Computed values

Task: estimate the MACE-MPA-0 (machine-learned potential) result for Cu3Rh4Ge2 (P-3m1) (remark: without LO-TO splitting).
Answer: highest-frequency Γ mode without LO–TO splitting 220 1/cm

Task: estimate the PET-OMat-S (machine-learned potential) result for Cd4BeS4Se (R3m) (remark: without LO-TO splitting).
Answer: highest-frequency Γ mode without LO–TO splitting 598 1/cm

Task: estimate the rVV10 result for Bi2Te3-type indium(III) telluride (R-3m) (+3% strain applied along the [11-20] axis) (remark: without LO-TO splitting).
Answer: highest-frequency Γ mode without LO–TO splitting 130 1/cm

Q: What does hybrid DFT (HSE06) give for Ni3Ag2Bi (P-6m2) (remark: without LO-TO splitting)?
A: The highest-frequency Γ mode without LO–TO splitting is 235 1/cm.